Computed values

Ba2SrCa (P4mm) / PET-OMat-S (machine-learned potential) (remark: without LO-TO splitting) / ω_max(Γ) 121 cm-1
Pb2TiNbO6 (P4/mmm), Sn substituting for Pb, 1 in 8 / r2SCAN+SOC / density of states N(E) averaged over approximately EF ± 0.4 eV 0.319 states/eV per atom
ordered Cd0.625Zn0.375Se0.75Te0.25 (R3m) / HSEsol / calculated largest energy gap near the Fermi level 0.513 eV / calculated occupied-unoccupied gap 0.513 eV
CaAu2GaGe (100) (P4/nmm), 4.3 Å slab / HSE06 / E_vac − EF 3.74 eV
Hf6O (R-3), neutral H at an interstitial site, 28 atoms per supercell / PBEsol / density of states N(E) averaged over approximately EF ± 0.4 eV 0.627 states/eV per atom
Mn2Ga2Ge (P-3m1) / HSE06 / calculated band gap 0.00 eV
ordered In0.6Al0.4P0.2Sb0.8 (010) (Cm), 8.8 Å slab / HSE06 / electron affinity 3.70 eV
IrGaGe2 (110) (Cmcm), 3.6 Å slab / r²SCAN / average nearest-neighbor distance ⟨dNN⟩ 2.457 Å / vertical distance between the film's topmost and bottommost nuclei 3.417 Å / smallest interatomic separation 2.446 Å
Pt8Te (001) (I4/mmm), 5.9 Å slab / HSE06 / calculated band gap 0.00 eV
Li12Ta3BiO16 (R3m) / LDA / calculated band gap 2.61 eV
NiAlP, (110)-oriented slab, ~12 Å thick, indexed on the ordered crystal's axes, outermost Al replaced by Tl / SOGGA / E_vac − EF 4.03 eV
Pb6Se5 (010) (C2/m), 19.0 Å slab / PBEsol / calculated band gap 0.00 eV
tin monosulfide (100) (I4/m), 11.1 Å slab / MACE-MPA-0 (machine-learned potential) / surface formation energy 0.04 J m-2
ordered Si0.5Ge0.25Sn0.25 (100) (Ama2), H-terminated 8.0 Å slab / r²SCAN / electron affinity 3.50 eV
LaSc3Al8 (Cm), neutral Al vacancy (site 4 of 4), 36-atom cell / PBEsol / density of states N(E) averaged over approximately EF ± 0.4 eV 0.654 states/eV per atom
ZrGe2Si3N8 (Imm2), As substituting for N (next to 1 Ge and 3 Si), 1 in 16 / r²SCAN / substitution energy 3.82 eV
stannite Cu2ZnSiTe4, Sn incorporated on the Zn sublattice, 1/4 substitution / r²SCAN / substitution energy 1.79 eV
Hg3STe2 (010) (Cmc2_1), 3.8 Å slab / r²SCAN / average nearest-neighbor distance ⟨dNN⟩ 2.590 Å / vertical distance between the film's topmost and bottommost nuclei 2.230 Å / smallest interatomic separation 2.487 Å
PdAu4Ag3 (100) (I4/mmm), 6.1 Å slab / HSE06 (remark: doubtful: it includes the strain energy of another functional's geometry) / surface formation energy 0.99 J m-2
Rb4Sn2Te9I (Cm), intermediate pair / PBEsol / calculated occupied-unoccupied gap 0.117 eV
Mg2HfCu9 (R-3m) / HSE06 / density of states N(E) averaged over approximately EF ± 0.4 eV 0.404 states/eV per atom
GeSiC (P1), neutral Si-on-Ge antisite defect (site 4 of 4), 48 atoms per supercell / LDA / density of states N(E) averaged over approximately EF ± 0.4 eV 0.150 states/eV per atom
TaPd5Al4 (P4/mmm), (110) surface, 4.2 Å film / PBEsol (remark: doubtful) / density of states N(E) averaged over approximately EF ± 0.2 eV 0.492 states/eV per atom
Cs3MnH5 (I4/mcm) / PBEsol+DMFT / largest lasting magnetic moment of any d shell in the paramagnetic regime 4.723 μB / maximum equal-time d-shell moment 4.753 μB